Computed values

compound & symmetry & system & theory & N(E) within ~0.4 eV of E_F [states/eV per atom] \\
\hline
TiS & P63/mmc & - & TPSS & 0.596 \\
NiAs-type scandium monotelluride & - & Sb_Sc, site fraction 1/18 & r²SCAN & 0.723 \\